{"formula": "glassy silicon zirconium calcium oxynitride (Zr/(Si+Zr+Ca) = 0.2, Ca/(Si+Zr+Ca) = 0.07, N/(N+O) = 0.42)", "xc": "r2SCAN with HSE06's shift", "remark": "a learned potential made the glass", "computed optical gap E_opt from Tauc extrapolation [eV]": 3.971, "refractive index n at λ = 633 nm": 1.906}
{"formula": "melt-quenched amorphous Al0.32Ge0.07Te0.61O1.84", "xc": "r2SCAN+rVV10", "remark": "a learned potential made the glass", "harmonic lattice specific heat C_V at 500 K [J g⁻¹ K⁻¹]": 0.514, "harmonic lattice specific heat C_V at 600 K [J g⁻¹ K⁻¹]": 0.534}
{"formula": "melt-quenched amorphous SiH (atomic ratio Si:H = 82:18, density 2.341 g/cm³)", "xc": "r2SCAN+rVV10", "remark": "a learned potential made the glass; this method failed its lab check; its conductivities tend to be low", "κ_AF(600 K) [W m⁻¹ K⁻¹]": 0.702}
{"formula": "amorphous W40Ni30P20B10", "xc": "DFT-r2SCAN", "remark": "a learned potential made the glass; this method failed its lab check", "total thermal conductivity (300 K) [W m⁻¹ K⁻¹]": 4.24, "electronic thermal conductivity κ_e at T = 300 K [W m⁻¹ K⁻¹]": 3.77, "vibrational thermal conductivity κ_vib (300 K) [W m⁻¹ K⁻¹]": 0.47}
{"formula": "melt-quenched amorphous zirconium lanthanum oxynitride (Zr0.85La0.15O1.4N0.35)", "xc": "r2SCAN+rVV10", "remark": "a learned potential made the glass", "mass density [g cm⁻³]": 5.61}
{"formula": "amorphous Si58Y42 oxide", "xc": "a learned potential", "mass density [g cm⁻³]": 3.529, "atomic number density ρ_0 [atoms/nm³]": 72.099, "mean cation coordination number": 5.062}
{"formula": "amorphous Al80Hf20 oxynitride with 50% N", "xc": "r2SCAN+rVV10", "remark": "a learned potential made the glass; this method failed its lab check; its conductivities tend to be low", "κ_AF(100 K) [W m⁻¹ K⁻¹]": 0.379, "κ_AF(150 K) [W m⁻¹ K⁻¹]": 0.611, "κ_AF(200 K) [W m⁻¹ K⁻¹]": 0.798, "κ_AF(250 K) [W m⁻¹ K⁻¹]": 0.940, "κ_AF(400 K) [W m⁻¹ K⁻¹]": 1.18, "κ_AF(500 K) [W m⁻¹ K⁻¹]": 1.26}
{"formula": "melt-quenched amorphous Se0.7Ge0.19In0.11", "xc": "r2SCAN+rVV10", "remark": "a learned potential made the glass; this method failed its lab check; its conductivities tend to be low", "κ_AF(100 K) [W m⁻¹ K⁻¹]": 0.132, "κ_AF(150 K) [W m⁻¹ K⁻¹]": 0.140, "κ_AF(200 K) [W m⁻¹ K⁻¹]": 0.143, "κ_AF(250 K) [W m⁻¹ K⁻¹]": 0.145, "κ_AF(400 K) [W m⁻¹ K⁻¹]": 0.147, "κ_AF(500 K) [W m⁻¹ K⁻¹]": 0.148}
{"formula": "melt-quenched amorphous Al0.54P0.24Si0.22O1.85", "xc": "DFT-r2SCAN", "remark": "a learned potential made the glass", "static dielectric constant": 5.174}
{"formula": "melt-quenched amorphous germanium-oxygen (33.3 at.% Ge and 66.7 at.% O)", "case": "Zr dopant on a Ge site, site average", "xc": "DFT-r2SCAN", "remark": "the same calculation in HSE06 failed its lab check; a learned potential made the glass", "(0/+1) defect level above the top of the valence band [eV]": -0.16, "(-1/0) defect level above the top of the valence band [eV]": 4.32}
{"formula": "melt-quenched amorphous Ti0.37Al0.35Hf0.28O1.82", "xc": "r2SCAN+rVV10", "remark": "a learned potential made the glass", "mass density [g cm⁻³]": 5.530, "Young's modulus E [GPa]": 144.476, "mean cation coordination number": 5.545, "average nearest-neighbor bond length [Å]": 1.963, "formation energy [eV/atom]": -3.397}
{"formula": "melt-quenched amorphous germanium-antimony-tellurium (25 at.% Ge, 25 at.% Sb and 50 at.% Te)", "xc": "r2SCAN+rVV10", "remark": "a learned potential made the glass", "harmonic lattice specific heat C_V at 100 K [J g⁻¹ K⁻¹]": 0.181, "harmonic lattice specific heat C_V at 150 K [J g⁻¹ K⁻¹]": 0.201, "harmonic lattice specific heat C_V at 200 K [J g⁻¹ K⁻¹]": 0.210, "harmonic lattice specific heat C_V at 250 K [J g⁻¹ K⁻¹]": 0.214, "harmonic lattice specific heat C_V at 300 K [J g⁻¹ K⁻¹]": 0.216, "harmonic lattice specific heat C_V at 400 K [J g⁻¹ K⁻¹]": 0.219}
{"formula": "melt-quenched amorphous silicon-oxygen (33.3 at.% Si and 66.7 at.% O)", "case": "Pt interstitial", "xc": "DFT-HSE06", "remark": "this method missed its lab check; a learned potential made the glass; HSE06 spreads holes too much in silica", "σ of the vertical level E − E_V over sites, q = +2 → +1 [eV]": 0.33, "σ of the vertical level E − E_V over sites, q = +1 → 0 [eV]": 0.15, "σ of the vertical level E − E_V over sites, q = 0 → +1 [eV]": 0.13, "σ of the vertical level E − E_V over sites, q = -1 → 0 [eV]": 0.20}
{"formula": "melt-quenched amorphous Se0.62Ge0.24Te0.14", "xc": "r2SCAN+rVV10", "remark": "a learned potential made the glass; this method failed its lab check; its conductivities tend to be low", "κ_AF(600 K) [W m⁻¹ K⁻¹]": 0.130}
{"formula": "melt-quenched amorphous Al0.46Hf0.32Si0.22O1.77", "xc": "r2SCAN+rVV10", "remark": "a learned potential made the glass; this method failed its lab check; its conductivities tend to be low", "κ_AF(100 K) [W m⁻¹ K⁻¹]": 0.356, "κ_AF(150 K) [W m⁻¹ K⁻¹]": 0.521, "κ_AF(200 K) [W m⁻¹ K⁻¹]": 0.649, "κ_AF(250 K) [W m⁻¹ K⁻¹]": 0.747, "κ_AF(400 K) [W m⁻¹ K⁻¹]": 0.915, "κ_AF(500 K) [W m⁻¹ K⁻¹]": 0.972}
{"formula": "melt-quenched amorphous Te0.53Si0.25Ge0.22", "xc": "r2SCAN+rVV10", "remark": "a learned potential made the glass; this method failed its lab check; its conductivities tend to be low", "κ_AF(100 K) [W m⁻¹ K⁻¹]": 0.127, "κ_AF(150 K) [W m⁻¹ K⁻¹]": 0.133, "κ_AF(200 K) [W m⁻¹ K⁻¹]": 0.136, "κ_AF(250 K) [W m⁻¹ K⁻¹]": 0.137, "κ_AF(400 K) [W m⁻¹ K⁻¹]": 0.139, "κ_AF(500 K) [W m⁻¹ K⁻¹]": 0.139}
{"formula": "melt-quenched amorphous Se0.88P0.12", "xc": "r2SCAN+rVV10", "remark": "a learned potential made the glass; its conductivities tend to be high", "glass-limit thermal conductivity at 300 K from Cahill's formula [W m⁻¹ K⁻¹]": 0.24, "κ_min (Cahill-Pohl, high-T limit) [W m⁻¹ K⁻¹]": 0.24, "longitudinal sound velocity [km/s]": 2.07, "v_T [km/s]": 1.09}
{"formula": "melt-quenched amorphous hafnium-silicon-nitrogen-oxygen (18.2 at.% Hf, 18.2 at.% Si, 18.2 at.% N and 45.5 at.% O)", "case": "W dopant on a Hf site, site average", "xc": "DFT-HSE06", "remark": "this method missed its lab check in oxides; a learned potential made the glass", "vertical trap level above the valence band edge for q = +2 → +1 [eV]": 3.03, "E_c − E_vert(+2→+1) [eV]": 1.36, "vertical trap level above the valence band edge for q = +1 → +2 [eV]": 0.94, "E_c − E_vert(+1→+2) [eV]": 3.44, "vertical trap level above the valence band edge for q = +1 → 0 [eV]": 3.79, "E_c − E_vert(+1→0) [eV]": 0.64}
{"formula": "melt-quenched amorphous silicon-nitrogen-oxygen (36.4 at.% Si, 18.2 at.% N and 45.5 at.% O)", "case": "Ta dopant on a Si site, site average", "xc": "DFT-r2SCAN", "remark": "the same calculation in HSE06 failed its lab check in oxides; a learned potential made the glass", "(0/+1) defect level above the top of the valence band [eV]": 2.43, "(-1/0) defect level above the top of the valence band [eV]": 3.15}
{"formula": "melt-quenched amorphous Te0.41S0.31Sb0.28", "xc": "r2SCAN+rVV10", "remark": "a learned potential made the glass", "mass density [g cm⁻³]": 5.020, "Young's modulus E [GPa]": 20.137, "average coordination number": 2.417, "average nearest-neighbor bond length [Å]": 2.663, "formation energy [eV/atom]": -0.064}
{"formula": "melt-quenched amorphous Zn0.56Si0.24In0.12Ga0.08O1.34", "xc": "r2SCAN+rVV10", "remark": "a learned potential made the glass", "harmonic lattice specific heat C_V at 500 K [J g⁻¹ K⁻¹]": 0.606, "harmonic lattice specific heat C_V at 600 K [J g⁻¹ K⁻¹]": 0.629}
{"formula": "melt-quenched amorphous Te0.4As0.37Se0.23", "xc": "r2SCAN+rVV10", "remark": "a learned potential made the glass", "optical dielectric constant": 13.4, "static dielectric constant": 22.1}
{"formula": "melt-quenched amorphous Nb0.35Ta0.07Te0.58O2.21", "xc": "r2SCAN+rVV10", "remark": "a learned potential made the glass", "mass density [g cm⁻³]": 5.38}
{"formula": "melt-quenched amorphous Te0.72Ge0.15Sb0.13", "xc": "r2SCAN+rVV10", "remark": "a learned potential made the glass", "harmonic lattice specific heat C_V at 100 K [J g⁻¹ K⁻¹]": 0.174, "harmonic lattice specific heat C_V at 150 K [J g⁻¹ K⁻¹]": 0.192, "harmonic lattice specific heat C_V at 200 K [J g⁻¹ K⁻¹]": 0.199, "harmonic lattice specific heat C_V at 250 K [J g⁻¹ K⁻¹]": 0.203, "harmonic lattice specific heat C_V at 300 K [J g⁻¹ K⁻¹]": 0.205, "harmonic lattice specific heat C_V at 400 K [J g⁻¹ K⁻¹]": 0.207}